Calculated properties

RPBE run on Cs2HfMgBr6 (space group P-3m1) finished: formation energy = -1.66 eV/atom
HSE06 hybrid DFT run on ordered Ge0.5Sn0.5S0.5Se0.5 (space group R3m), biaxially strained by +2% in the (0001) plane finished: calculated band gap = 0.32 eV
PET-OMAD-S (machine-learned potential) run on rhombohedral perovskite cesium germanium bromide, biaxially strained by -2% in the (0001) plane finished: energy relative to the unstrained cell = 2.762 meV/atom, mean in-plane stress, positive in tension = -0.697 GPa
EAM (force field) run on TiMoCoAl (space group Pmmm), biaxially strained by +1.5% in the (010) plane (remark: doubtful: it relaxed to a cell whose proportions differ from the given one's by over 8%) finished: volume = 15.9 Å³/atom